crystal & space group & system & functional & remark & result \\
\hline
Mg$_2$LaPt$_2$ & I4/mmm, #139 & (100) surface plane, film 4.1 angstroms in thickness & HSE06 & doubtful & density of states within about 0.2 eV of the Fermi level 0.429 states/eV per atom \\
Ba$_2$CuO$_4$ & I4/mmm, #139 & Co$_{\mathrm{Cu}}$, 1 out of 5 & PBEsol & - & density of states within about 0.4 eV of the Fermi level 0.576 states/eV per atom; spin polarisation near the Fermi level -23.88 %; net spin moment of the cell 3.179 μB; largest spin moment on one atom 1.651 μB \\
CaYPt$_2$ & Amm2, #38 & (110) surface plane, film 10.0 angstroms in thickness & r²SCAN+SOC & doubtful: it includes the strain energy of another functional's geometry & surface energy 0.99 J/m² \\
InBi & - & slab cut parallel to the (010) plane, ≈8-Å-thick layer with the outermost In substituted by Al, indices in the ordered crystal's lattice basis & PBEsol & - & mean distance to the nearest neighbour 3.060 Å; height between the outermost atoms 5.332 Å; distance from a replaced site to the nearest atom of the rest of the film 3.007 Å \\
Pb$_8$S$_3$Se$_3$Te$_2$ & Pm, #6 & Vac$_{\mathrm{Pb}}^{0}$ (site 3 of 8), 32-atom simulation cell & r2SCAN & doubtful: the cells may differ in a second way, such as a distortion that only some of them made, so their differences needn't come from the stated change & mean outward shift of the defect site's first shell of neighbours 0.056 Å; largest shift of a host atom 0.243 Å \\
Co$_2$ZnSn$_4$ & R$\bar{3}$m, #166 & Zn$_{\mathrm{Sn}}^{0}$ (9-fold site), 28-atom simulation cell & r2SCAN & - & density of states within about 0.4 eV of the Fermi level 0.566 states/eV per atom \\
HfZr$_3$Sb$_2$P$_2$ & P3m1, #156 & - & PBEsol & - & lattice constant a 3.784 Å; lattice constant c 13.20 Å; density 7.687 g/cm³; mean distance to the nearest neighbour 2.656 Å; shortest distance between two atoms 2.554 Å \\
La3Rh2PtSn3 & P31m & neutral Sn vacancy, 27-atom cell, from the pure elements & rSCAN & doubtful: it includes the strain energy of another functional's geometry & defect formation energy 2.17 eV \\
Pt$_5$Cu$_2$Ga & Pbam, #55 & Ag$_{\mathrm{Cu}}$, 1 out of 8 & r²SCAN+rVV10+SOC & - & density of states within about 0.4 eV of the Fermi level 0.608 states/eV per atom \\
Sr$_4$Cu$_4$ScAl$_3$N$_4$ & I4mm, #107 & - & SOGGA11 & doubtful: it includes the strain energy of another functional's geometry & energy of mixing from SrCuAlN and SrCuScN in the P4/nmm structure 8.848 meV/atom \\
perovskite MnTiO$_3$ & - & (100) surface plane, film 10.6 angstroms in thickness & r2SCAN & not the ground state & electron affinity 3.38 eV \\
TiTaMo$_2$ & P4mm, #99 & Ti$_{\mathrm{Mo}}^{0}$ (8-fold site), 32-atom simulation cell & HISS & - & density of states within about 0.4 eV of the Fermi level 0.837 states/eV per atom \\
Mo$_2$Ir$_3$Rh$_3$ & P$\bar{6}$m2, #187 & N$_{\mathrm{i}}^{0}$, 24-atom simulation cell & r²SCAN+rVV10+SOC & - & density of states within about 0.4 eV of the Fermi level 0.742 states/eV per atom \\
α-Sr$_2$VO$_4$ & I4/mmm, #139 & (001) surface plane, film 18.9 angstroms in thickness & r²SCAN+rVV10 & doubtful: it includes the strain energy of another functional's geometry & surface energy 0.88 J/m² \\
chalcopyrite AgAlTe$_2$ & - & - & HSE06 & - & energy of formation -0.50 eV per atom \\
Co$_3$Ni & I4/mmm, #139 & (100) surface plane, film 3.5 angstroms in thickness & PBEsol & doubtful & spin polarisation near the Fermi level -65.48 % \\
Sc6Se5S & C2/m & (010) surface, 11.4 Å film & r²SCAN+D3(BJ) & - & work function 2.98 eV \\
H-phase Ti$_2$AlC & - & - & LDA & - & density of states within about 0.4 eV of the Fermi level 0.418 states/eV per atom \\
Fe$_4$AsPO$_{11}$ & P1, #1 & - & HSE06 & not the ground state & net moment 1.18 μB per atom \\
Ag$_7$Al & I4/mmm, #139 & - & EAM (force field) & - & shear modulus (Hill average) 29.99 GPa; Young's modulus (Hill average) 81.77 GPa; elastic constant C11 121.4 GPa; elastic constant C12 88.07 GPa; elastic constant C13 89.21 GPa; elastic constant C33 122.7 GPa \\
Hf2InN & R-3m & As substituting for N, 1 in 7 & r2SCAN & - & lattice constant a 3.289 Å; lattice constant c 22.40 Å; mean distance from the doped site to its 6 nearest neighbours 2.499 Å; change in volume per atom 4.365 % \\
L12 VCo$_3$ & - & (111) surface plane, film 10.0 angstroms in thickness & PBEsol & doubtful & surface energy 3.08 J/m² \\
FeN$_4$ & P$\bar{1}$, #2 & (110) surface plane, film 3.6 angstroms in thickness & PBEsol+SOC & - & work function 5.05 eV \\
Au$_8$ZnAl$_2$ & P$\bar{1}$, #2 & (100) surface plane, film 9.0 angstroms in thickness & SOGGA & doubtful: the cells may differ in a second way, such as a distortion that only some of them made, so their differences needn't come from the stated change & work function 4.68 eV \\
FeCo3B4 & Pm & - & r²SCAN+rVV10 & - & density of states within about 0.4 eV of the Fermi level 0.450 states/eV per atom; spin polarisation near the Fermi level -24.12 %; largest spin moment on one atom 1.717 μB \\
La$_2$PdN$_2$ & I4/mmm, #139 & - & vdW-DF3-opt2 & doubtful: the gap is so narrow that the bands may be crossed or inverted & computed band gap 0.12 eV \\
delafossite CuAlO2 & R-3m & Ti substituting for Cu, 1 in 13 & PBEsol+DMFT & - & largest lasting moment of a d shell in the paramagnet 2.204 μB; largest instantaneous moment of a d shell 2.389 μB \\
Zr$_5$Ti$_5$Ge$_6$ & Amm2, #38 & Al$_{\mathrm{Ge}}$ (site 1 of 4), 1 out of 12 & HISS & - & density of states within about 0.4 eV of the Fermi level 0.373 states/eV per atom \\
Ag$_2$Cu & P4/mmm, #123 & - & r²SCAN+D3(BJ) & - & density of states within about 0.4 eV of the Fermi level 0.259 states/eV per atom \\
ScNi$_2$B & P3$_2$12, #153 & Fe$_{\mathrm{Ni}}$, 1 out of 18 & HSE06 & doubtful: the cell isn't fully relaxed & computed gap between filled and empty levels 0.000 eV \\
RuNi$_5$Al$_6$ & Cmmm, #65 & (010) surface plane, film 6.1 angstroms in thickness & PET-OMat-S (machine-learned potential) & - & surface energy 1.59 J/m² \\
PdAsN & P2$_1$3, #198 & - & PET-MAD-S 1.6 (machine-learned potential) & - & bulk modulus 148 GPa \\